Computed values

RPBE//rev-vdW-DF2 gives the loss of one N atom from adsorbed N2O to the Ru(0001) surface, leaving NO* and N*, at a CO precoverage of 9.8 per nm² (1.02 nm² cell) (remark: the barrier may be too high, as the path starts above the reactants' lowest state) a reverse Ea relative to isolated adsorbed products of 1.81 eV, an ETS − E(gas-phase reactant) of 0.73 eV and a TS energy shift, covered minus clean surface, gas-referenced of 0.88 eV.